{"formula": "hexagonal Zr(10-10)/ferroelectric orthorhombic HfO2(100) Schottky contact", "xc": "r2SCAN+rVV10 with HSE06 band edges", "remark": "this method failed a lab check: a barrier's change between two metals on one substrate", "barrier height Φ_Bn [eV]": 1.49, "barrier height Φ_Bp [eV]": 4.55}
{"formula": "amorphous Ga0.8Hf0.2O1.6 on 4H-SiC", "xc": "r2SCAN with hybrid band edges", "remark": "a learned potential made the glass; this method failed a lab check: barrier for electrons", "conduction band discontinuity ΔE_c (positive if higher in Ga0.8Hf0.2O1.6) [eV]": -0.437}
{"formula": "cubic HfRu(110)/orthorhombic YBO3(100) Schottky contact", "xc": "r2SCAN+rVV10 with HSE06 band edges", "remark": "this method failed a lab check: a barrier's change between two metals on one substrate", "barrier height Φ_Bn [eV]": 2.15, "barrier height Φ_Bp [eV]": 4.96}
{"formula": "Ti2AlC on InAlAs2(001)", "xc": "r2SCAN with HSE06 band edges", "remark": "this method failed a lab check: a barrier's change between two contacts on one III–V crystal; this method failed a lab check: a barrier's change between two nitrides or other such compounds on Si or Ge", "barrier height Φ_Bn [eV]": 0.36, "barrier height Φ_Bp [eV]": 1.00}